Calculated properties

[r2SCAN-D4//ωB97X-D3(BJ)] the gas-phase dissociative electron attachment e⁻ + ZrCl3(dmae) → ZrCl3 + dmae⁻, dmae: 2-dimethylaminoethoxo (remark: not checked against measurements): thermochemical threshold at 0 K = 3.70 eV
[r2SCAN-D4//ωB97X-D3(BJ)] gas-phase dissociative electron attachment e⁻ + Y(NMe2)3 → Y(NMe2)2 + NMe2⁻ (remark: not checked against measurements): thermochemical threshold at 0 K = 2.87 eV
[CCSD(T)//ωB97X-D3(BJ)] the gas-phase dissociative ionization e⁻ + Si(nBu)Cl3 → Si(nBu)Cl2 + Cl⁺ + 2 e⁻ (remark: not checked against measurements): thermochemical threshold at 0 K = 17.72 eV
[B2GP-PLYP-D3(BJ)//ωB97X-D3(BJ)] gas-phase ion-pair formation e⁻ + Co(acac)(C4H6) → Co(C4H6)⁺ + acac⁻ + e⁻, acac: acetylacetonato, ligand: butadiene (remark: not checked against measurements): thermochemical threshold at 0 K = 7.40 eV
[ωB97M-V//ωB97X-D3(BJ)] gas-phase dissociative ionization e⁻ + Ge(NH2)(dmamp) → Ge(dmamp) + NH2⁺ + 2 e⁻, dmamp: 1-dimethylamino-2-methyl-2-propoxo (remark: not checked against measurements): thermochemical threshold at 0 K = 14.63 eV
[ωB97M-V//ωB97X-D3(BJ)] gas-phase dissociative ionization e⁻ + HfBr(NMe2)3 → HfBr(NMe2)2 + NMe2⁺ (rearranged) + 2 e⁻ (remark: not checked against measurements): thermochemical threshold at 0 K = 10.01 eV
[PBE0-D3(BJ)//ωB97X-D3(BJ)] gas-phase DEA channel NbF5(py) + e⁻ → NbF5⁻ + py, py: pyridine (remark: not checked against measurements): thermochemical threshold at 0 K = -0.55 eV
[PBE0-D3(BJ)//ωB97X-D3(BJ)] gas-phase dissociative electron attachment e⁻ + Mg(EtCp)F → Mg(EtCp) + F⁻ (remark: not checked against measurements): thermochemical threshold at 0 K = 2.65 eV
[CCSD(T)//ωB97X-D3(BJ)] the gas-phase dissociative electron attachment e⁻ + TaF4(SMe) → TaF3(SMe)⁻ + F (remark: not checked against measurements): thermochemical threshold at 0 K = 4.29 eV
[r2SCAN-D4//ωB97X-D3(BJ)] gas-phase dissociative electron attachment e⁻ + Si(OMe)3(dmp) → Si(OMe)2(dmp) + OCH3⁻, dmp: 3-dimethylaminopropyl (remark: not checked against measurements): thermochemical threshold at 0 K = 3.34 eV
[ωB97M-V//ωB97X-D3(BJ)] gas-phase dissociative electron attachment e⁻ + W(O)Et4 → WEt4 + O⁻ (remark: not checked against measurements): thermochemical threshold at 0 K = 4.86 eV
[CCSD(T)//ωB97X-D3(BJ)] dissociative electron ionisation of an isolated WF5(SH) molecule into WF4(SH)⁺, atomic fluorine and 2 outgoing electrons (remark: not checked against measurements; some of this molecule's thresholds have a large triples correction): thermochemical threshold at 0 K = 13.01 eV
[ωB97M-V//ωB97X-D3(BJ)] gas-phase dissociative ionization e⁻ + P(NH2)(NHtBu)2 → P(NH2)(NHtBu)⁺ + NHtBu + 2 e⁻ (remark: not checked against measurements): thermochemical threshold at 0 K = 8.73 eV
[B2GP-PLYP-D3(BJ)//ωB97X-D3(BJ)] the gas-phase dissociative electron attachment e⁻ + ScEt2(NH2) → ScEt2⁻ + NH2 (remark: not checked against measurements): thermochemical threshold at 0 K = 3.70 eV
[CCSD(T)//ωB97X-D3(BJ)] the gas-phase dissociative ionization e⁻ + MoCp(OH)2 → MoCp(OH) + OH⁺ + 2 e⁻ (remark: not checked against measurements; a ground state's spin is unsure): thermochemical threshold at 0 K = 16.67 eV
[r2SCAN-D4//ωB97X-D3(BJ)] gas-phase ion-pair formation e⁻ + AsMe2(NHtBu) → AsMe2⁻ + NHtBu⁺ (rearranged) + e⁻ (remark: not checked against measurements): thermochemical threshold at 0 K = 6.94 eV
[PBE0-D3(BJ)//ωB97X-D3(BJ)] the gas-phase dissociative ionization e⁻ + SbH2(NiPr2) → SbH2⁺ + NiPr2 + 2 e⁻ (remark: not checked against measurements): thermochemical threshold at 0 K = 10.61 eV
[r2SCAN-D4//ωB97X-D3(BJ)] the gas-phase dissociative ionization e⁻ + Pd(NH2)(hfac) → Pd(hfac)⁺ + NH2 + 2 e⁻, hfac: hexafluoroacetylacetonato (remark: not checked against measurements): thermochemical threshold at 0 K = 10.65 eV
[ωB97M-V//ωB97X-D3(BJ)] the gas-phase ion-pair formation e⁻ + Zr(NMe2)3(SMe) → Zr(NMe2)2(SMe)⁺ + NMe2⁻ + e⁻ (remark: not checked against measurements): thermochemical threshold at 0 K = 8.94 eV
[B2GP-PLYP-D3(BJ)//ωB97X-D3(BJ)] gas-phase dissociative electron attachment e⁻ + Ru(acac)2(cod) → Ru(acac)(cod) + acac⁻, acac: acetylacetonato, cod: 1,5-cyclooctadiene (remark: not checked against measurements): thermochemical threshold at 0 K = 0.21 eV
[r2SCAN-D4//ωB97X-D3(BJ)] dissociative ionization of isolated SiCl3(hexamethyldisilazide) by electron impact, forming SiCl3 plus a rearranged hexamethyldisilazide cation and 2 electrons, hmds: bis(trimethylsilyl)amido (remark: not checked against measurements): thermochemical threshold at 0 K = 10.19 eV
[r2SCAN-D4//ωB97X-D3(BJ)] gas-phase dissociative electron attachment e⁻ + Mo(CO)5(py) → Mo(CO)4(py)⁻ + CO, py: pyridine (remark: not checked against measurements): thermochemical threshold at 0 K = 0.21 eV
[PBE0-D3(BJ)//ωB97X-D3(BJ)] gas-phase dissociative electron attachment e⁻ + TeMe(NHtBu) → Te(NHtBu) + CH3⁻ (remark: not checked against measurements): thermochemical threshold at 0 K = 2.18 eV
[CCSD(T)//ωB97X-D3(BJ)] dissociative electron ionisation of an isolated SnCl3(OSiH3) molecule into SnCl2(OSiH3)⁺, atomic chlorine and 2 outgoing electrons (remark: not checked against measurements): thermochemical threshold at 0 K = 12.02 eV